First-principles data

rutile GeO2 (P42/mnm) with H on 3.12% of the O sites (2.2×10²¹ cm⁻³), periodic array of neutral dopants, at the undoped r2SCAN lattice, no spin-orbit coupling
functional: HSE06 on r²SCAN geometries
remark: not checked against measurements; dopant states pin the Fermi level, so the carrier count is an estimate
Fermi energy measured from the bottom of the conduction band for rigid filling of the undoped host bands with as many electrons: 0.979 eV
DOS at the Fermi level in the rigid-band approximation (undoped host, same electron density): 1.6e+21 per eV per cm³

cubic BN (F-43m) with a 6.25% Ge fraction on the B sublattice (5.3×10²¹ cm⁻³), periodic array of neutral dopants, at the undoped r2SCAN lattice, no spin-orbit coupling
functional: TASK on r²SCAN geometries
remark: not checked against measurements
Fermi energy measured from the bottom of the conduction band for rigid filling of the undoped host bands with as many electrons: 1.193 eV
DOS at the Fermi level in the rigid-band approximation (undoped host, same electron density): 7.5e+21 per eV per cm³

germanium-doped BAs (F-43m) with a dopant concentration of 5.7×10²⁰ atoms/cm³ (1.56% of the boron replaced), periodic array of neutral dopants, at the undoped r2SCAN lattice, no spin-orbit coupling
functional: HSE06 on r²SCAN geometries
remark: not checked against measurements
Fermi energy measured from the bottom of the conduction band for rigid filling of the undoped host bands with as many electrons: 0.205 eV
DOS at the Fermi level in the rigid-band approximation (undoped host, same electron density): 4.5e+21 per eV per cm³

GaAlAs$_{2}$ (P-4m2) doped with selenium to 6.8×10²⁰ cm⁻³ (3.12% of the arsenic sites), ordered alloy, periodic array of neutral dopants, at the undoped r2SCAN lattice, no spin-orbit coupling
functional: HSE06 on r²SCAN geometries
remark: not checked against measurements; the sampled k-points may miss some valleys
Fermi level position above the CBM (pristine host, same electron density, compensating jellium): 0.395 eV

cubic SrTiO$_{3}$ (Pm-3m) doped with La on 3.7% of the Sr sites (6.2×10²⁰ cm⁻³), periodic array of neutral dopants, at the undoped r2SCAN lattice, no spin-orbit coupling
functional: LAK on r²SCAN geometries
remark: not checked against measurements; forms that distort the whole host were lower
Fermi energy measured from the bottom of the conduction band for rigid filling of the undoped host bands with as many electrons: 0.108 eV
DOS at the Fermi level in the rigid-band approximation (undoped host, same electron density): 9.5e+21 per eV per cm³

InN:Se (P6₃mc) with [Se] = 8.9×10²⁰ cm⁻³ (2.78% of N sites), periodic array of neutral dopants, at the undoped r2SCAN lattice, no spin-orbit coupling
functional: HSE06 on r²SCAN geometries
remark: not checked against measurements
Fermi level position above the CBM (pristine host, same electron density, compensating jellium): 1.596 eV

GaP:Te (F-43m, [Te] = 1.5×10²¹ cm⁻³, 6.25% of the P sublattice), periodic array of neutral dopants, at the undoped r2SCAN lattice, no spin-orbit coupling
functional: LAK on r²SCAN geometries
remark: not checked against measurements; the sampled k-points may miss some valleys
Fermi level position above the CBM (pristine host, same electron density, compensating jellium): 0.306 eV

BP:S (F-43m, [S] = 1.3×10²¹ cm⁻³, 3.12% of the P sublattice), periodic array of neutral dopants, at the undoped r2SCAN lattice, no spin-orbit coupling
functional: LAK on r²SCAN geometries
remark: not checked against measurements
Fermi level position above the CBM (pristine host, same electron density, compensating jellium): 0.297 eV

GaP (F-43m) with Se on 3.12% of the P sites (7.7×10²⁰ cm⁻³), periodic array of neutral dopants, at the undoped r2SCAN lattice, no spin-orbit coupling
functional: LAK on r²SCAN geometries
remark: not checked against measurements; the sampled k-points may miss some valleys
Fermi level position above the CBM (pristine host, same electron density, compensating jellium): 0.211 eV

Cl-doped rutile GeO$_{2}$ (P42/mnm) with 1.04% of the O sites substituted (7.5×10²⁰ cm⁻³), periodic array of neutral dopants, at the undoped r2SCAN lattice, no spin-orbit coupling
functional: TASK on r²SCAN geometries
remark: not checked against measurements
Fermi level position above the CBM: 0.811 eV